## fluorinated α-Al2O3(0001), with 10.2 F per nm², ligand transfer F* + Al(CH3)3 → CH3* + AlF(CH3)2, which hands CH3 to a top Al atom (originally bonded to 2 O and 2 F), 1.37 nm² cell
r2SCAN+rVV10 results
remark: the starting site has a lower form
new carbon–aluminum bond length in the product: 1.91 Å